Calculated properties

Task: estimate the phonons alone in r2SCAN, at 300 K result for π-phase Al₉FeMg₃Si₅.
Answer: r2SCAN electron mean free path at 300 K, including any spin-orbit correction 6.6 nm and phonon-limited electrical resistivity at 300 K 49.86 uOhm cm

Q: What does r2SCAN+rVV10 give for RbAuS3 (space group C2/c)?
A: The formation energy is -0.53 eV atom⁻¹.

Task: estimate the DFT (r2SCAN) result for FeS₁₄Si₂Y₆ (space group P3, trigonal).
Answer: formation energy -1.83 eV atom⁻¹

Q: What does DFT (r2SCAN) give for Sn₃Sr (space group R3̄m, rhombohedral)?
A: The ρλ product is 27.7 10⁻¹⁶ Ω m², the best-axis ρλ product is 25.7 10⁻¹⁶ Ω m², the (ρλ)_max (worst axis) is 28.8 10⁻¹⁶ Ω m² and the spin polarization of the current (negative for minority spin) is 0.00 %.